Computed values

- a-SiO2 with an OH site density of 4.1 sites/nm², reaction O-[C3H9Si]* + AlEt3 → O-AlEt2* + [C3H9Si]Et (AlEt3 = triethylaluminium) at a full inhibitor layer of (dimethylamino)trimethylsilane (bound by SiMe3(NMe2) + H* → SiC3H9* + C2H7N; 2.8 per nm²), surface cell area 1.45 nm²: r2SCAN+rVV10 (remark: one patch of a glass that a learned potential made; the slab has a lower form) reacting Si···C separation at the transition state 2.65 Å, reacting Al···O separation at the transition state 1.91 Å, reacting Si···O separation at the transition state 1.94 Å, reacting Al···C separation at the transition state 2.06 Å